Crystal & Space group & Method & Softest optical mode frequency at q = 0 (negative if unstable) [cm-1] \\
\hline
ordered YTe$_{0.5}$S$_{0.5}$ & R3m, no. 160 & LDA & 132.1 \\
FeCo$_4$Ni$_8$ & C2/m, no. 12 & SevenNet-l3i5 (machine-learned potential) & 94.32 \\
Co$_4$Fe$_3$Pd & P-6m2, no. 187 & MACE-MPA-0 (machine-learned potential) & 82.62 \\
IrCo$_3$Ni$_4$Ge$_4$ & P3m1, no. 156 & MACE-MPA-0 (machine-learned potential) & 45.82 \\